Relaxed structures from a DFT study of interstitial N in Zn2SnO4 (P4122)

They can include metastable forms and reference structures, such as a clean host or a free molecule. Learned potentials proposed many of the starting structures, and made any amorphous part.

A periodic cell (NO64Sn16Zn32, atomic moments summing to 0.8 μB), relaxed in r2SCAN with forces of up to 0.34 eV/Å left:
113
Lattice="6.133 6.133 -8.6148 6.133 -6.133 -8.6148 -6.133 6.133 -8.6148" pbc="T T T"
Zn 4.811 6.142 -23.67
O 6.119 4.571 -23.64
O 4.542 3.231 -21.695
O 4.599 6.059 -21.58
Zn 6.167 4.733 -21.527
O 7.751 3.214 -21.448
O 2.933 4.538 -19.488
O 2.731 1.54 -19.375
O 5.168 1.578 -19.362
O 6.237 4.572 -19.438
O 9.148 1.564 -19.273
Sn 7.666 3.104 -19.341
O 2.945 7.704 -19.312
N 6.44 1.477 -19.11
Zn 4.598 4.553 -18.341
O 1.638 0.066 -17.299
Sn 3.158 1.437 -17.326
O 1.628 2.933 -17.332
O 7.828 2.926 -17.252
O 1.584 6.192 -17.296
O 1.595 9.064 -17.324
O 7.86 0.004 -17.187
O 10.797 0.053 -17.161
Zn 0.089 1.379 -17.204
Sn 9.304 1.433 -17.217
O 4.573 6.183 -17.199
Zn 0.026 7.511 -17.243
Sn 3.085 7.569 -17.239
O 4.623 0.036 -17.142
Zn 6.3 1.272 -17.053
O 4.595 2.941 -17.141
Zn 1.594 4.564 -16.171
O 3.237 1.575 -15.208
O 3.214 7.707 -15.168
Zn 4.725 -0.007 -15.075
O -0.004 1.568 -15.118
O 6.1 1.557 -15.088
O 9.414 1.571 -15.14
Sn -1.371 3.07 -15.065
Sn 4.711 3.06 -15.09
Zn -1.35 6.121 -15.12
Zn 4.762 6.12 -15.103
O -0.046 7.709 -15.142
Sn -1.404 9.228 -15.127
O 3.217 -1.58 -15.001
O 9.37 -1.56 -15.006
O -0.01 4.579 -15.014
O 3.225 4.56 -15.002
O 6.088 4.561 -15.029
Zn 1.625 1.556 -14.016
Zn 7.752 1.557 -14.01
Zn 1.567 7.7 -13.995
O -1.592 6.033 -13.074
O 4.577 -2.928 -13.025
Zn 6.146 -1.359 -12.952
O 4.579 -0.051 -12.988
O -1.543 3.198 -13.004
O 4.569 3.206 -13.021
O 4.584 6.064 -12.999
O 7.721 -2.929 -12.858
Sn 3.094 -1.434 -12.936
Sn 9.21 -1.422 -12.94
O 1.599 -0.057 -12.875
O 7.718 -0.054 -12.881
Sn 3.081 4.695 -12.938
Zn 0.016 4.79 -12.902
Zn 6.147 4.751 -12.943
O 1.606 3.202 -12.845
O 7.719 3.188 -12.846
O 1.593 6.082 -12.85
Zn -2.111 7.684 -12.266
Zn -1.536 1.552 -11.853
Zn 4.603 1.565 -11.856
Zn 4.583 7.681 -11.877
O 2.984 -1.56 -10.854
O -3.179 4.548 -10.881
O 2.963 4.542 -10.854
Sn 7.511 -3.045 -10.773
O 6.187 -1.525 -10.844
Zn 1.397 0.007 -10.783
Zn 7.541 0.011 -10.781
Sn 1.454 3.043 -10.784
Sn 7.594 3.072 -10.771
O 0.095 4.548 -10.827
O 6.21 4.567 -10.842
O 6.142 -4.546 -10.707
O 0.076 1.554 -10.721
O 2.952 1.568 -10.696
O 6.216 1.575 -10.723
Zn 1.516 6.045 -10.692
Zn 4.604 -1.559 -9.672
Zn -1.533 4.586 -9.709
Zn 4.608 4.585 -9.687
O 1.587 0.052 -8.669
O 1.59 2.909 -8.713
O 4.585 0.068 -8.565
Zn 0.007 1.358 -8.63
Sn 3.075 1.431 -8.626
O 4.57 2.924 -8.559
O 4.64 -3.195 -8.514
O -1.565 2.926 -8.546
Zn -4.542 4.594 -7.561
Zn 1.582 -1.564 -7.531
Zn 1.589 4.512 -7.507
O 3.214 1.601 -6.554
O -0.062 1.559 -6.539
Sn -1.429 3.067 -6.481
O 3.233 -1.607 -6.399
O -0.048 4.56 -6.414
Zn 1.536 1.561 -5.421
Sn 3.067 -1.485 -4.339
O 1.594 -0.067 -4.298
Zn 1.328 0.012 -2.169

A periodic cell (NO160Sn40Zn80, charge -1), relaxed in r2SCAN with forces of up to 0.14 eV/Å left:
281
Lattice="6.133 12.266 -8.6148 6.133 12.266 8.6148 12.266 -6.133 -8.6148" pbc="T T T"
Zn 17.017 6.118 -15.083
O 18.346 7.667 -15.135
O 16.822 3.198 -13.009
O 16.834 6.059 -12.976
O 16.852 9.296 -13.024
Sn 15.334 4.689 -12.926
O 13.837 6.062 -12.869
Zn 18.421 10.876 -12.933
O 13.86 9.292 -12.842
O 19.986 9.325 -12.844
Zn 16.845 7.669 -11.841
O 15.189 4.551 -10.855
O 15.217 10.661 -10.873
Zn 13.635 -0.007 -10.769
Sn 13.694 3.06 -10.772
O 12.323 4.559 -10.822
Zn 13.643 6.124 -10.769
Sn 13.701 9.187 -10.781
Sn 19.842 9.19 -10.778
O 12.345 10.695 -10.82
O 18.472 10.69 -10.825
Zn 19.797 12.255 -10.778
O 12.322 1.56 -10.71
O 15.193 1.585 -10.681
O 12.327 7.687 -10.713
O 15.199 7.696 -10.684
O 18.463 7.694 -10.713
O 18.472 13.813 -10.724
O 21.335 13.842 -10.693
Zn 10.711 4.561 -9.682
Zn 16.835 4.582 -9.699
Zn 10.706 10.677 -9.714
Zn 16.853 10.706 -9.696
O 13.834 0.068 -8.665
O 13.829 2.937 -8.699
O 13.836 6.186 -8.667
O 13.846 9.045 -8.704
O 7.716 9.05 -8.7
O 7.681 12.316 -8.674
O 13.93 12.259 -8.694
O 19.983 12.316 -8.679
O 19.992 15.185 -8.702
Zn 12.251 -4.766 -8.64
O 10.695 0.053 -8.554
Zn 12.258 1.374 -8.608
Sn 15.319 1.462 -8.604
O 10.705 6.181 -8.559
O 16.837 6.192 -8.561
Zn 12.269 7.499 -8.613
Zn 18.404 7.508 -8.614
Sn 9.205 7.553 -8.617
Sn 15.337 7.56 -8.617
O 16.859 12.317 -8.563
Zn 18.422 13.63 -8.613
Sn 15.385 13.721 -8.648
Sn 21.479 13.695 -8.627
O 10.686 2.92 -8.523
O 16.809 2.957 -8.523
O 10.695 9.041 -8.533
O 16.821 9.059 -8.531
O 10.615 12.228 -8.509
Zn 12.336 13.282 -8.463
O 16.896 15.19 -8.527
Zn 13.828 -1.571 -7.558
Zn 7.699 4.566 -7.514
Zn 13.815 4.574 -7.533
Zn 7.689 10.704 -7.548
Zn 13.843 10.658 -7.519
Zn 19.951 10.7 -7.549
Zn 19.954 16.83 -7.547
O 9.347 -4.576 -6.553
O 15.491 13.834 -6.557
O 21.611 13.84 -6.556
Sn 10.863 -3.091 -6.485
Zn 10.887 -0.011 -6.455
O 9.328 1.579 -6.523
O 12.203 1.56 -6.509
O 15.466 1.592 -6.535
Zn 10.878 6.121 -6.452
Zn 17.019 6.13 -6.46
O 6.078 7.696 -6.521
O 9.344 7.707 -6.549
O 12.206 7.692 -6.512
O 15.469 7.709 -6.546
O 18.339 7.694 -6.516
Sn 4.703 9.194 -6.465
Sn 10.835 9.197 -6.463
Sn 16.968 9.194 -6.461
Zn 17.019 12.265 -6.466
O 9.332 13.814 -6.515
O 12.216 13.781 -6.499
O 18.352 13.821 -6.511
Sn 10.866 15.335 -6.511
Sn 16.982 15.323 -6.458
Zn 17.022 18.388 -6.463
O 9.371 -1.623 -6.411
O 12.219 -1.579 -6.413
Sn 10.824 3.059 -6.449
O 9.349 4.562 -6.369
O 12.204 4.559 -6.402
O 15.465 4.559 -6.375
O 6.076 10.692 -6.409
O 9.318 10.659 -6.355
O 12.2 10.707 -6.416
O 15.473 10.678 -6.371
O 18.335 10.696 -6.414
Zn 10.789 12.264 -6.409
O 12.25 16.844 -6.39
O 15.493 16.816 -6.369
O 18.352 16.828 -6.4
O 21.603 16.81 -6.382
Zn 13.822 1.547 -5.383
Zn 7.698 7.687 -5.393
Zn 13.824 7.681 -5.386
Zn 7.697 13.807 -5.388
Zn 13.849 13.813 -5.39
Zn 19.968 13.82 -5.394
Zn 19.965 19.938 -5.396
Zn 7.651 1.574 -5.282
O 7.761 -0.16 -4.382
O 10.72 -0.093 -4.364
O 4.52 3.218 -4.39
O 10.696 3.2 -4.382
O 16.82 3.206 -4.386
O 4.548 6.083 -4.375
O 16.822 6.069 -4.364
O 10.692 9.329 -4.389
O 16.814 9.332 -4.394
O 16.824 12.203 -4.362
O 10.71 15.459 -4.425
O 16.831 15.457 -4.385
O 10.711 18.33 -4.366
O 16.84 18.331 -4.356
Sn 9.235 -1.501 -4.34
Zn 6.132 -1.336 -4.299
O 13.85 -0.071 -4.256
Sn 9.193 4.7 -4.279
Zn 12.257 4.746 -4.304
Sn 15.324 4.695 -4.308
Zn 6.135 4.771 -4.314
O 7.708 6.1 -4.256
O 10.702 6.069 -4.35
O 13.825 6.068 -4.252
Sn 9.195 10.81 -4.287
Sn 15.332 10.824 -4.302
Zn 6.135 10.881 -4.309
Zn 12.268 10.887 -4.313
Zn 18.394 10.893 -4.312
O 10.693 12.187 -4.335
O 19.95 12.214 -4.269
Sn 9.216 16.948 -4.326
Zn 12.28 17.011 -4.315
Sn 15.344 16.954 -4.302
Zn 18.403 17.017 -4.307
O 13.843 3.198 -4.223
O 7.71 3.273 -4.236
O 7.705 9.33 -4.215
O 13.839 9.332 -4.224
O 19.951 9.339 -4.237
O 7.7 12.193 -4.241
O 13.835 12.2 -4.249
O 13.862 15.453 -4.22
O 19.98 15.463 -4.225
O 13.848 18.332 -4.246
Zn 10.709 1.54 -3.237
Zn 4.582 1.569 -3.166
Zn 4.576 7.685 -3.23
Zn 10.703 7.682 -3.227
Zn 16.824 7.687 -3.239
Zn 10.716 13.832 -3.242
Zn 16.835 13.811 -3.22
Zn 10.714 19.949 -3.24
Zn 16.847 19.955 -3.236
O 6.445 1.429 -2.724
O 2.87 4.586 -2.27
Zn 7.63 -0.02 -2.228
Sn 13.694 3.058 -2.155
O 9.022 4.547 -2.222
O 6.162 4.644 -2.236
O 12.316 4.556 -2.203
O 15.187 4.55 -2.239
Zn 7.519 6.133 -2.151
Zn 13.629 6.121 -2.153
Sn 13.691 9.192 -2.152
Sn 19.806 9.193 -2.164
O 6.189 10.699 -2.205
O 9.059 10.678 -2.222
O 12.322 10.694 -2.206
O 15.185 10.68 -2.234
O 18.433 10.701 -2.22
Zn 7.511 12.26 -2.15
O 9.079 16.805 -2.248
O 12.331 16.821 -2.212
O 15.2 16.808 -2.231
Zn 13.645 18.388 -2.152
Sn 13.701 21.455 -2.157
O 2.871 1.545 -2.096
O 9.093 1.58 -2.077
Sn 7.432 3.047 -2.108
O 6.185 7.708 -2.093
O 9.062 7.716 -2.065
O 12.319 7.692 -2.097
O 15.18 7.701 -2.075
O 18.434 7.686 -2.126
Sn 7.56 9.195 -2.146
Zn 13.639 12.259 -2.144
O 9.07 13.838 -2.071
O 12.324 13.826 -2.095
O 15.194 13.831 -2.053
Sn 13.705 15.321 -2.148
O 12.328 19.954 -2.1
O 15.198 19.965 -2.07
Zn 10.672 4.561 -1.088
Zn 16.837 4.57 -1.088
Zn 4.509 4.692 -1.115
Zn 10.711 10.703 -1.066
Zn 16.834 10.706 -1.076
Zn 10.716 16.83 -1.075
O 5.358 2.405 -0.864
O 1.475 2.915 -0.096
O 7.859 2.966 -0.082
O 13.826 6.183 -0.056
O 7.709 9.062 -0.077
O 13.838 9.053 -0.082
O 7.702 12.323 -0.054
O 7.713 15.187 -0.091
O 13.841 15.19 -0.076
O 13.839 18.444 -0.051
Sn 3.038 1.435 0.001
N 4.379 3.068 0.022
O 7.695 6.208 -0.041
O 16.823 6.18 0.045
Zn 6.137 7.538 0.004
Zn 12.262 7.502 0.002
Sn 9.202 7.565 0.003
Sn 15.326 7.557 -0.005
O 13.829 12.316 -0.046
Zn 12.269 13.64 0.02
Sn 9.206 13.695 0
Sn 15.326 13.694 0.026
O 10.71 18.454 0.045
Zn 12.277 19.767 0.001
O 10.696 6.184 0.051
O 4.57 6.261 0.063
O 16.811 9.045 0.065
O 10.691 9.054 0.087
O 10.703 12.32 0.061
O 10.691 15.188 0.089
O 10.697 21.323 0.078
Zn 7.718 4.575 1.067
Zn 7.688 10.706 1.077
Zn 13.829 10.701 1.093
Zn 4.765 6.127 2.145
O 6.073 7.707 2.11
O 9.344 7.701 2.074
O 12.207 7.686 2.098
O 9.331 13.84 2.067
O 12.204 13.834 2.116
Zn 10.887 18.395 2.15
O 3.205 4.565 2.228
Sn 4.697 9.204 2.159
Sn 10.838 9.192 2.16
O 6.071 10.702 2.209
O 9.332 10.669 2.228
O 12.203 10.69 2.202
Zn 10.89 12.264 2.169
Sn 10.828 15.328 2.167
O 9.329 16.821 2.218
O 12.197 16.835 2.2
Zn 7.696 7.677 3.226
Zn 7.695 13.817 3.232
O 10.691 9.329 4.226
O 10.671 12.195 4.245
Sn 9.192 10.821 4.297
Zn 6.127 10.886 4.309
O 7.685 12.189 4.345
Sn 9.181 16.97 4.286
O 7.707 9.323 4.389
O 6.193 10.689 6.405
O 9.058 10.669 6.368
Zn 7.506 12.265 6.447

A periodic cell (NO160Sn40Zn80, charge +1, atomic moments summing to 1.6 μB), relaxed in r2SCAN:
281
Lattice="6.133 12.266 -8.6148 6.133 12.266 8.6148 12.266 -6.133 -8.6148" pbc="T T T"
Zn 17.028 6.135 -15.065
O 18.351 7.695 -15.129
O 16.825 3.204 -12.987
O 16.837 6.07 -12.97
O 16.826 9.323 -13.012
Sn 15.337 4.699 -12.908
O 13.835 6.069 -12.87
Zn 18.391 10.902 -12.909
O 13.812 9.315 -12.844
O 19.976 9.342 -12.843
Zn 16.836 7.683 -11.845
O 15.197 10.679 -10.877
Zn 13.64 -0.001 -10.76
Sn 13.697 3.069 -10.759
O 12.325 4.57 -10.824
O 15.191 4.558 -10.841
Zn 13.642 6.135 -10.768
Sn 13.697 9.199 -10.763
Sn 19.828 9.175 -10.782
O 12.32 10.698 -10.833
O 18.488 10.722 -10.816
O 12.324 1.568 -10.713
O 15.188 1.578 -10.673
O 12.325 7.7 -10.712
O 15.192 7.711 -10.686
O 18.451 7.694 -10.716
Zn 19.964 12.161 -10.716
N 18.655 13.75 -10.565
O 21.38 13.848 -10.646
Zn 10.702 4.588 -9.707
Zn 16.84 4.576 -9.69
Zn 10.701 10.709 -9.692
Zn 16.839 10.717 -9.707
O 13.826 0.061 -8.66
O 13.833 2.928 -8.689
O 13.835 6.194 -8.666
O 7.724 9.057 -8.695
O 13.845 9.063 -8.697
O 7.707 12.321 -8.669
O 13.85 12.325 -8.664
Sn 15.349 13.703 -8.652
Zn 12.278 -4.76 -8.612
O 10.694 0.061 -8.562
Zn 12.266 1.377 -8.615
Sn 15.326 1.437 -8.602
O 10.681 2.928 -8.555
O 10.711 6.185 -8.551
O 16.834 6.196 -8.562
Zn 12.27 7.508 -8.611
Zn 18.398 7.511 -8.617
Sn 9.214 7.56 -8.612
Sn 15.335 7.569 -8.615
O 10.702 12.322 -8.558
O 16.872 12.347 -8.574
O 20.029 12.308 -8.635
Zn 12.274 13.632 -8.601
Sn 21.529 13.691 -8.571
O 20.028 15.189 -8.649
O 10.696 9.06 -8.529
O 16.819 9.072 -8.537
O 16.857 15.174 -8.533
Zn 18.501 13.592 -8.398
Zn 13.82 -1.566 -7.547
Zn 7.684 4.571 -7.549
Zn 13.821 4.578 -7.542
Zn 7.699 10.706 -7.538
Zn 13.82 10.709 -7.54
Zn 19.964 10.667 -7.511
Zn 19.97 16.87 -7.505
O 15.476 13.841 -6.566
O 9.344 -4.566 -6.55
Sn 10.846 -3.077 -6.47
Zn 10.894 -0.024 -6.504
O 9.326 1.593 -6.543
O 12.191 1.578 -6.504
O 15.46 1.584 -6.53
Sn 10.826 3.096 -6.51
Zn 17.038 6.14 -6.472
O 6.083 7.697 -6.504
O 9.35 7.707 -6.539
O 12.211 7.699 -6.509
O 15.476 7.712 -6.546
O 18.346 7.712 -6.523
Sn 10.838 9.203 -6.46
Sn 16.966 9.205 -6.465
Zn 10.888 12.266 -6.459
O 9.343 13.845 -6.547
O 12.21 13.832 -6.517
O 21.622 13.844 -6.515
Sn 10.838 15.332 -6.468
Sn 16.95 15.339 -6.457
Zn 17.021 18.395 -6.467
O 9.324 -1.62 -6.407
O 12.216 -1.571 -6.397
O 6.076 4.554 -6.402
O 9.329 4.582 -6.396
O 12.219 4.566 -6.384
O 15.47 4.554 -6.384
Zn 10.901 6.141 -6.442
Sn 4.72 9.204 -6.434
O 6.086 10.704 -6.399
O 9.341 10.686 -6.375
O 12.21 10.702 -6.405
O 15.468 10.69 -6.377
O 18.331 10.717 -6.414
Zn 16.967 12.261 -6.445
O 18.337 13.832 -6.44
O 12.205 16.835 -6.408
O 15.467 16.824 -6.382
O 18.338 16.826 -6.409
O 21.615 16.819 -6.364
Zn 7.631 1.559 -5.439
Zn 13.807 1.565 -5.367
Zn 7.704 7.7 -5.387
Zn 13.83 7.687 -5.39
Zn 7.701 13.816 -5.391
Zn 13.832 13.817 -5.396
Zn 19.96 19.938 -5.4
Zn 19.98 13.823 -5.335
O 10.623 3.207 -4.451
O 10.645 -0.115 -4.449
O 4.554 3.205 -4.394
O 16.823 3.212 -4.39
O 4.557 6.075 -4.352
O 16.851 6.086 -4.377
O 10.691 9.335 -4.39
O 16.824 9.343 -4.395
O 10.7 12.206 -4.362
O 16.823 12.206 -4.355
O 10.688 15.473 -4.398
O 16.815 15.476 -4.391
O 10.693 18.339 -4.36
O 16.833 18.339 -4.366
Sn 9.166 -1.504 -4.343
Zn 6.124 -1.372 -4.317
O 7.725 -0.049 -4.279
Sn 9.176 4.719 -4.322
Zn 12.272 4.706 -4.283
Sn 15.354 4.726 -4.332
Zn 6.119 4.765 -4.312
O 10.717 6.046 -4.338
O 7.684 6.081 -4.254
O 13.83 6.063 -4.25
Sn 9.201 10.831 -4.306
Sn 15.328 10.827 -4.303
Zn 6.139 10.892 -4.298
Zn 12.265 10.891 -4.308
Zn 18.393 10.895 -4.308
O 13.833 12.205 -4.256
Sn 9.2 16.957 -4.33
Zn 12.267 17.023 -4.311
Sn 15.328 16.971 -4.31
Zn 18.398 17.023 -4.306
O 13.829 18.343 -4.255
O 13.835 -0.049 -4.211
O 7.711 3.183 -4.225
O 13.874 3.201 -4.161
O 7.712 9.338 -4.222
O 13.845 9.331 -4.223
O 19.972 9.336 -4.224
O 7.704 12.209 -4.248
O 19.964 12.199 -4.241
O 13.846 15.469 -4.232
O 19.98 15.475 -4.213
Zn 9.969 1.517 -3.736
Zn 4.534 1.553 -3.243
Zn 4.571 7.688 -3.212
Zn 10.709 7.691 -3.239
Zn 16.847 7.699 -3.239
Zn 10.712 13.826 -3.241
Zn 16.844 13.829 -3.234
Zn 10.745 19.959 -3.246
Zn 16.85 19.96 -3.239
O 11.352 1.657 -2.29
Zn 7.444 0.002 -2.15
O 9.05 4.525 -2.248
O 12.374 4.521 -2.182
O 2.916 4.551 -2.231
O 6.159 4.601 -2.214
O 15.296 4.623 -2.235
Zn 7.514 6.14 -2.152
Zn 13.64 6.167 -2.176
Sn 7.566 9.195 -2.153
Sn 13.696 9.201 -2.153
Sn 19.818 9.197 -2.152
O 6.192 10.696 -2.203
O 9.059 10.684 -2.237
O 12.324 10.699 -2.209
O 15.188 10.688 -2.234
O 18.452 10.702 -2.206
Zn 7.508 12.256 -2.15
Zn 13.639 12.266 -2.159
Sn 13.703 15.33 -2.164
O 9.089 16.802 -2.239
O 12.333 16.833 -2.213
O 15.192 16.822 -2.241
Zn 13.65 18.4 -2.153
Sn 13.721 21.459 -2.154
O 8.869 1.542 -2.106
O 2.91 1.575 -2.071
O 6.118 1.58 -2.085
Sn 7.483 3.086 -2.14
Sn 13.887 3.173 -2.082
O 6.192 7.697 -2.094
O 9.061 7.702 -2.078
O 12.322 7.698 -2.104
O 15.195 7.712 -2.077
O 18.452 7.692 -2.099
O 9.062 13.841 -2.076
O 12.324 13.835 -2.107
O 15.193 13.841 -2.074
O 12.335 19.967 -2.092
O 15.207 19.97 -2.068
Zn 4.548 4.584 -1.068
Zn 10.706 4.556 -1.092
Zn 10.703 10.704 -1.084
Zn 16.834 10.707 -1.084
Zn 10.743 16.829 -1.063
Zn 16.924 4.593 -1.039
O 1.576 2.924 -0.083
O 7.72 2.93 -0.083
O 7.701 6.187 -0.059
O 13.845 6.18 -0.07
O 13.841 9.047 -0.088
O 7.714 9.051 -0.085
O 7.695 12.324 -0.056
O 13.826 12.324 -0.055
O 7.711 15.194 -0.095
O 13.837 15.191 -0.089
O 13.844 18.456 -0.056
Sn 3.071 1.433 -0.003
O 10.705 6.176 0.037
Zn 6.134 7.507 0.001
Zn 12.271 7.498 -0.004
Sn 9.206 7.557 -0.008
Sn 15.341 7.565 -0.007
O 10.694 12.32 0.045
Zn 12.255 13.639 -0.019
Sn 9.196 13.693 -0.005
Sn 15.322 13.697 -0.007
Zn 12.296 19.778 0.015
O 4.554 2.933 0.082
O 4.56 6.197 0.062
O 16.846 6.198 0.072
O 4.549 9.06 0.087
O 10.693 9.052 0.076
O 16.828 9.059 0.077
O 10.682 15.192 0.082
O 10.738 18.444 0.072
O 10.717 21.334 0.105
Zn 7.686 4.573 1.073
Zn 7.686 10.699 1.066
Zn 13.813 10.695 1.059
O 6.073 7.698 2.102
O 9.345 7.7 2.062
O 12.209 7.689 2.088
Sn 10.835 9.192 2.146
Zn 10.87 12.25 2.139
O 9.33 13.845 2.064
O 12.178 13.823 2.075
O 3.204 4.557 2.228
Zn 4.758 6.136 2.153
Sn 4.702 9.198 2.152
O 6.074 10.698 2.205
O 9.336 10.679 2.227
O 12.207 10.696 2.205
Sn 10.82 15.332 2.15
O 9.339 16.824 2.245
Zn 10.907 18.398 2.181
Zn 7.699 7.686 3.219
Zn 7.691 13.819 3.228
O 10.691 9.335 4.215
O 10.698 12.205 4.24
Sn 9.2 10.825 4.297
Zn 6.145 10.885 4.304
Sn 9.197 16.959 4.317
O 7.715 9.331 4.388
O 7.706 12.204 4.356
O 6.219 10.697 6.403
O 9.072 10.685 6.369
Zn 7.522 12.269 6.457
